Computed values

| Formula | Space group | Functional | Wannier-Mott exciton radius [angstrom] | Excitonic binding energy E_B from the Mott–Wannier model [eV] |
|---|---|---|---|---|
| SnKP | P3m1, trigonal | the Wannier-Mott model (on r2SCAN's masses and permittivity) | 37.7 | 0.025 |
| AlGaCu2Te4 | I-4, tetragonal | the Wannier-Mott model (on r2SCAN's masses and permittivity) | 64.2 | 0.011 |